Computed values

optB88-vdW//rev-vdW-DF2 predicts that the surface reaction CH3CH(CH3)OH_ads → CH3CH(CH2)OH_ads + H_ads on Ru(0001) with 2.9 × 10¹⁴ cm⁻² of preadsorbed CH2CHCH2 (1.02 nm² cell) (remark: the same calculation in rev-vdW-DF2 missed its lab check on clean surfaces' barriers; any barrier to entering the layer is left out) has a transition-state level on the energy profile, with the gas-phase reactant as zero of 0.16 eV.

optB88-vdW//rev-vdW-DF2 gives the reaction AlH3(N(CH3)3)* → AlH2(N(CH3)3)* + H* on Mo(110) precovered with 2.3 acac per nm² (1.75 nm² cell, acac: acetylacetonate) (remark: the same calculation in rev-vdW-DF2 missed its lab check on clean surfaces' barriers; the layer has a lower arrangement that the search missed) a transition-state level on the energy profile, with the gas-phase reactant as zero of -2.61 eV.

rev-vdW-DF2 gives the reaction Ir(CH2CHCHCH2)(Cp)* → Ir(CH2CHCCH2)(Cp)* + H* on Ir(111) precovered with 1.9 (Cp) per nm² (1.61 nm² cell) (remark: this method missed its lab check on clean surfaces' barriers; the layer has a lower arrangement that the search missed; any barrier to entering the layer is left out) a transition-state level on the energy profile, with the gas-phase reactant as zero of -0.58 eV.

RPBE//rev-vdW-DF2 gives the reaction Rh(MeCp)(chd)* → Rh(chd)* + (MeCp)* on Rh(111) precovered with 7.6 CO per nm² (1.57 nm² cell, chd: 1,3-cyclohexadiene) (remark: any barrier to entering the layer is left out; the saddle is mainly another motion than the bond's breaking) a transition-state level on the energy profile, with the gas-phase reactant as zero of 1.35 eV.